[r2SCAN] PbZrS3 (Pnma): density ρ = 5.32 g/cm³, formation energy with respect to competing phases = -17 meV/atom, cohesive energy Ec = 4.82 eV atom⁻¹
[r2SCAN] Be26SbSe27 (F-43m): density ρ = 4.29 g/cm³, formation energy with respect to competing phases = 81 meV/atom, cohesive energy Ec = 3.97 eV atom⁻¹, density of states at the Fermi level = 0.12 per eV per atom